Calculations on a Ga atom (bonded to 4 O; 3.76 Å from the defect) at an O vacancy holding two H (charge 0; as two H on metals; the missing O was bonded to 1 Ga and 2 Zn; nearest metals Zn at 1.5 Å, Zn at 2.7 Å, Zn at 2.8 Å, Zn at 3.5 Å and Ga at 3.5 Å) in InGaZnO4 with an amorphous structure with HSE06 on r2SCAN geometries (remark: such values missed their lab check; a learned potential made the glass; the structure isn't a minimum in HSE06; includes a lasting rearrangement of the glass) yield a ⁷¹Ga C_Q of 7.6 MHz.